At the DFT (r2SCAN) level, MgZnSi2As4 (No. 82) shows a static k value of 11.9.
At the DFT (r2SCAN) level, AuV3O9 (C2/c) shows a static k value of 8.0.
At the r²SCAN and HSE06 level, Cu2Mg(PO4)2 (No. 1) shows a static k value of 7.4.
At the DFT (r2SCAN) level, lanthanum tungsten nitride (No. 161) shows a static k value of 73.5.
According to DFT (r2SCAN), Na2MoO3(SeO3) (No. 198) has a static k value of 8.7.
At the r²SCAN and r²SCAN+rVV10 level, ZnGaAlTe2Se2 (No. 1) shows a static k value of 9.9.
According to DFT (r2SCAN), La3(BO3)S3 (P-1) has a static k value of 16.2.
According to r²SCAN and r²SCAN+rVV10, Ruddlesden-Popper Ba2ZrS4 has a static k value of 36.6.